Simulation summary

## trigonal Zr₃GeSn₂ in P3m1
HSE03 results
theoretical bandgap: 0.00 eV

## tetragonal CaYIr₂ intermetallic in P4/mmm
DFT-HSE06 results
theoretical bandgap: 0.00 eV